- RuIrO4 (010) surface in Cmmm, 6.3 Å film: PBEsol specific surface energy 1.5 J/m^2
- HfGeO4 (100) surface in Cmmm, 13.1 Å film: PET-OMat-S (machine-learned potential) specific surface energy 0.8 J/m^2
- YCN (010) surface in C2/m, 7.4 Å film: r²SCAN specific surface energy 1.3 J/m^2
- HfTiSi2 (010) surface in Pmc21, 5.1 Å film: optB88-vdW (remark: doubtful: it includes the strain energy of another functional's geometry) specific surface energy 2.4 J/m^2
- tetragonal rutile VO2 (100) surface, 6.8 Å film: RPBE (remark: doubtful: it includes the strain energy of another functional's geometry) specific surface energy 0.4 J/m^2
- BN (110) surface in F-43m, 10.2 Å film: vdW-DF-cx (remark: doubtful: it includes the strain energy of another functional's geometry) specific surface energy 3.4 J/m^2
- HfZrTi4N6 (100) surface in C2/m, 9.2 Å film: MACE-MPA-0 (machine-learned potential) specific surface energy 2.5 J/m^2
- wurtzite InAs in P63mc, (10-10) surface, 7.5 Å film: SevenNet-l3i5 (machine-learned potential) specific surface energy 0.4 J/m^2 [expt.: InAs (F-43m): surface energy 0.43 J/m² (single crystal, (110) face, indentation)]
- BaGa4Sn (11-20) surface in P3m1, 9.5 Å film: LDA (remark: doubtful: it includes the strain energy of another functional's geometry) specific surface energy 0.7 J/m^2
- Pd in Fm-3m, (111) surface, 11.2 Å film: PBE (remark: doubtful: it includes the strain energy of another functional's geometry) specific surface energy 1.3 J/m^2 [expt.: Pd (fcc, Fm-3m): mean surface energy 2.1 J/m²]
- tetragonal WSi2 (110) surface, 11.4 Å film: PBE specific surface energy 2.3 J/m^2
- HfNbC2 in R-3m, (11-20) surface, 6.4 Å film: MACE-MPA-0 (machine-learned potential) specific surface energy 2.8 J/m^2
- LaCu2Ge2 (100) surface in I4/mmm, 8.4 Å film: PBEsol specific surface energy 1.5 J/m^2
- CdCaAsCl (11-20) surface in P-6m2, 4.7 Å film: PET-MAD-S 1.6 (machine-learned potential) specific surface energy 0.2 J/m^2
- hcp Tc (0001) surface in P63/mmc, 4.4 Å film: PET-OMat-S (machine-learned potential) specific surface energy 2.0 J/m^2
- rock salt YBi (110) surface, 8.8 Å film: r²SCAN specific surface energy 1.0 J/m^2